Computed values

1. MoGaGe [P3212]: r2SCAN cell volume per atom 15.0 Å³/atom
2. Ag2HgGeSe4 [I-4]: HSE06+D3 cell volume per atom 25.5 Å³/atom